DFT results

We ran DFT-r2SCAN on AlB2-type WB$_{2}$ and found that its θ$_{D}$^el is 568.5 K.